{"formula": "LaCoSb2 (101) surface", "sg": "P4/nmm, no. 129", "case": "8.0 Å film", "xc": "r²SCAN", "work function [eV]": 4.33}
{"formula": "TiRu2Pt2Al3", "sg": "P4mm, no. 99", "xc": "PBEsol+DMFT", "largest lasting moment of a d shell in the paramagnet [μB]": 0.000, "largest instantaneous moment of a d shell [μB]": 1.533}
{"formula": "MgO", "case": "Au_Mg, 1 in 16", "xc": "r²SCAN", "substitution energy [eV]": 8.42}
{"formula": "CdZn5Te6", "sg": "Cm, no. 8", "xc": "r²SCAN", "volume [Å³/atom]": 29.6}
{"formula": "MgTiAuAg (110) surface", "sg": "F-43m, no. 216", "case": "6.8 Å film", "xc": "HSE", "remark": "doubtful: it includes the strain energy of another functional's geometry", "surface energy [J/m2]": 1.32}
{"formula": "Mg4SiGeO8", "sg": "F-43m, no. 216", "xc": "HSE", "calculated band gap [eV]": 5.98}
{"formula": "Ba3Sc2Cu2O5S2", "sg": "I4/mmm, no. 139", "case": "Sc_Cu^{0}, 28-atom cell", "xc": "r²SCAN", "remark": "doubtful: the moment doesn't fit the electron count, so bands are partly filled on this k-mesh", "net spin moment of the cell [μB]": 0.625, "largest spin moment on one atom [μB]": 0.329}
{"formula": "TlHgInBrCl5", "sg": "P1", "xc": "SevenNet-l3i5 (machine-learned potential)", "formation energy [eV/atom]": -0.94}